DFT results

r2SCAN + T-matrix and Boltzmann transport predicts that the H_{i} defect in C (carbon) [No. 227] (charge -1, no free-carrier scattering, 1e20 defects/cm³) (remark: this method missed its lab check on dopants that give free carriers) has a ⟨τph-def⁻¹⟩ at 4 THz (IFC perturbation only) of 0.15 ns⁻¹, a ⟨τph-def⁻¹⟩ at 6 THz (IFC perturbation only) of 0.81 ns⁻¹, a ⟨τph-def⁻¹⟩ at 8 THz (IFC perturbation only) of 2.9 ns⁻¹, a ⟨τph-def⁻¹⟩ at 12 THz (IFC perturbation only) of 23 ns⁻¹, a ⟨τph-def⁻¹⟩ at 16 THz (IFC perturbation only) of 80 ns⁻¹ and a ⟨τph-def⁻¹⟩ at 24 THz (IFC perturbation only) of 55 ns⁻¹.